First-principles data

With r2SCAN, we obtain for Zn₅Dy₄Ge₆ [#36] a ρλ figure of merit along the worst transport axis of 207 ×10⁻¹⁶ Ω m².
Calculations on WSnCu₆Se₈ [#216] with GW (G₀W₀@r2SCAN) yield a quasiparticle renormalization factor Z at the VBM of 0.67 and a QP weight at the CBM of 0.72.
With r2SCAN, we obtain for PdNbHf₂ [#123] a density of electronic states at ε_F of 0.81 per eV per atom.
With r2SCAN, we obtain for Ag₅SeF₂ [#8] a reflectance (λ = 450 nm) of 29 %, a reflectance (λ = 550 nm) of 30 %, a reflectance (λ = 633 nm) of 39 % and a reflectance (λ = 650 nm) of 39 %.